Calculated properties

1. CdP2SnS6 [R-3], R-3 order with 100% unlike pairs: rev-vdW-DF2 electron effective mass 0.48 m_e